uncovered Pt(111) substrate, one impact of a neutral 6.8 eV Xe atom, incidence angle 30° from the surface normal, impact parameters 1.34 and 1.09 Å to two top-layer Pt atoms, slab at 0 K by r²SCAN molecular dynamics (remark: one trajectory, not a mean) => greatest depth of the Xe (below the host's highest atom, negative above it) -1.90 Å, closest approach of the projectile to any Pt atom 2.13 Å, greatest recoil energy of any of the slab's Pt atoms 1.94 eV